DFT (r2SCAN) gives a (100) slab of Sn6Au3NiPd2 (C2/m) (d_slab = 10.8 Å) an electronic density of states near the Fermi level (within about 0.2 eV) of 0.482 states/eV per atom.
WC predicts that a (10-10) slab of Ni3Co3W2 (R32) (d_slab = 3.9 Å) has an electronic density of states near the Fermi level (within about 0.2 eV) of 1.325 states/eV per atom, a spin polarization near EF of -35.44 % and a largest on-site spin moment of 1.463 μB.
hybrid DFT (HSE06) predicts that a (110) slab of Ni2PdCo (P4/mmm) (d_slab = 9.1 Å) (remark: doubtful: the run may have ended in a false, metastable or unconverged electronic or spin state) has a magnetic moment per atom of 1.1 μB per atom.
DFT (PBEsol) gives Zn_{Cu}^{0} in AlZnCu2Sc4 (R-3m) (32-atom supercell) an electronic density of states near the Fermi level (within about 0.4 eV) of 0.864 states/eV per atom.
hybrid DFT (HSE06) gives CoCu2Al4 (R-3m) a largest on-site spin moment of 1.729 μB.
DFT (r2SCAN) gives NiMnRh4Se12 (P-1) a magnetic moment per atom of 0.1 μB per atom.
v2-sregTM gives the (110) surface of La2InGa (Fm-3m) (10.8 Å film) an electronic density of states near the Fermi level (within about 0.2 eV) of 0.793 states/eV per atom.
BEEF-vdW predicts that a 2D sheet of nickel(II) selenide (P-3m1) (4L) has an electronic density of states near the Fermi level (within about 0.2 eV) of 0.970 states/eV per atom.
DFT (PBEsol) predicts that GaFe6Mn (P-6m2) (remark: doubtful) has an electronic density of states near the Fermi level (within about 0.4 eV) of 1.027 states/eV per atom, a spin polarization near EF of 1.51 % and a largest on-site spin moment of 2.490 μB.
DFT (r2SCAN) predicts that a (10-11) slab of Ir3Fe2 (R-3m) (d_slab = 9.2 Å) has an electronic density of states near the Fermi level (within about 0.2 eV) of 0.991 states/eV per atom, a spin polarization near EF of -15.66 % and a largest on-site spin moment of 3.284 μB.
MACE-MPA-0 (machine-learned potential) gives As_{S} (site 1 of 2) in ordered Hg0.5Zn0.5S (Pna21) (1/16 substitution) a substitution energy of 1.4 eV.
DFT (r2SCAN) predicts that S_{Hg}^{0} in HgCd2S3 (P63mc) (36-atom host supercell, chemical potentials taken from the elemental phases) has a formation enthalpy of 2.1 eV.
HSEsol predicts that a (100) slab of ordered Mg0.5Cd0.5S (Pna21) (d_slab = 3.5 Å) has a calculated energy band gap of 3.8 eV.
DFT (PBEsol) predicts that the (010) surface of TiSi (Cmmm) (8.3 Å film) has a vacuum work function of 3.6 eV.
DFT (r2SCAN) predicts that CoAg2Cu2 (Fmmm) has a volume per atom of 14 Å³ per atom.
vdW-DF2 predicts that Bi substituting for Se (site 7 of 10) in ZrSnPt3Se10 (P3m1) (1 in 30) has an electronic density of states near the Fermi level (within about 0.4 eV) of 0.289 states/eV per atom.
DFT-LDA predicts that HgZn3Cd2S5Te (P1) (remark: doubtful: it includes the strain energy of another functional's geometry) has a ΔEf of -0.6 eV atom⁻¹.
DFT (PBEsol) predicts that NiCo2PdGe2 (P3m1) has a lattice parameter a of 3.994 Å and a cell length c of 5.230 Å.
MGGAC predicts that Cd_{Zr} in rock-salt zirconium monocarbide (Fm-3m) (12.5% Cd substitution) has an electronic density of states near the Fermi level (within about 0.4 eV) of 0.279 states/eV per atom.
DFT (r2SCAN) predicts that a (110) slab of ZnAgGd2 (P4/mmm) (d_slab = 7.6 Å) has a magnetic moment per atom of 4.0 μB per atom.
hybrid DFT (HSE06) predicts that v_{Ti}^{0} (site 1 of 2) in Mo5VTi2N4 (Pmm2) (24-atom supercell) has an electronic density of states near the Fermi level (within about 0.4 eV) of 0.403 states/eV per atom.
DFT (r2SCAN) predicts that Ge substituting for Ga (4-fold site) in CaCoGa4 (Cmcm) (6.25% Ge) has an electronic density of states near the Fermi level (within about 0.4 eV) of 0.452 states/eV per atom.
DFT (r2SCAN) gives SbP5 (P21/m) an electronic density of states near the Fermi level (within about 0.4 eV) of 0.113 states/eV per atom.
AM05 gives Sc_{In} in InTi2N MAX phase (1/8 substitution) an electronic density of states near the Fermi level (within about 0.4 eV) of 0.595 states/eV per atom.